DFT results

Task: estimate the optPBE-vdW result for ordered Ta0.5Nb0.5Co2Al (space group P4/mmm).
Answer: density of states within about 0.4 eV of the Fermi energy 0.507 states/eV per atom, spin polarization P close to the Fermi level 11.21 % and maximum site-projected spin moment 0.988 μ_B

Q: What does OFR2 give for SrRh6SiAs3 (space group P-6m2)?
A: The density of states within about 0.4 eV of the Fermi energy is 0.454 states/eV per atom.